DFT results

PET-MAD-S 1.6 (machine-learned potential) predicts that Pd3Pt5 (R-3m, no. 166) has a bulk elastic modulus of 200 GPa.